Calculated properties

[r2SCAN meta-GGA] Ag2MoS4 (space group I-42m): calculated minimum direct energy gap = 1.40 eV
[HSE06 hybrid DFT] Ru2O5 (space group No. 15): calculated minimum direct energy gap = 1.18 eV
[HSE06 hybrid DFT] Gd3YHf3O11 (space group No. 1): calculated minimum direct energy gap = 1.62 eV
[HSE06 hybrid DFT] chalcopyrite-ordered GaSb0.5As0.5: calculated minimum direct energy gap = 1.07 eV [experiment: GaSb0.5As0.5 (alloy, F-43m): band gap = 0.81 eV]